Simulation summary

crystal & space group & case & functional & remark & result \\
\hline
TiSi2-type Al2Ru & - & point defect Au_{Al}, on 1 of 16 sublattice sites & DFT (PBEsol) & - & computed gap between filled and empty levels 0.000 eV \\
Y2Zn4GaAl3 & P-4m2 & neutral Ga-on-Al antisite (4-fold site), 30-atom cell & MVS & - & density of states within about 0.4 eV of the Fermi level 0.248 states/eV per atom \\
BaYPd2Ga2 & P-3m1 & (11-20) surface, 4.5 Å film & r2SCAN+SOC & - & work function 3.33 eV \\
SnPb3O6 & R-3, no. 148 & (11-20) surface, t_film = 8.9 Å & HSE06 hybrid DFT & doubtful: the cells may differ in a second way, such as a distortion that only some of them made, so their differences needn't come from the stated change & ionization energy 6.11 eV \\
AlAg6 & - & slab model of the (101) surface, ~9 Å thick ({771} of the parent cubic lattice), outermost Ag replaced by Zn & r2SCAN meta-GGA & - & work function 4.13 eV \\
TaW3S3Se5 & P1 & V substituting for W (next to 1 S and 5 Se), 1 in 6 & rVV10 & - & substitution energy -0.28 eV \\
Ru2Zr3Si4 & C2/m, no. 12 & - & HSE06 hybrid DFT & doubtful: it includes the strain energy of another functional's geometry & energy of formation -0.97 eV/atom \\
ordered Sn0.5Ge0.5O2 & C2/m, no. 12 & (001) surface, t_film = 14.8 Å & r2SCAN+D3(BJ) & - & computed smallest direct gap 3.103 eV \\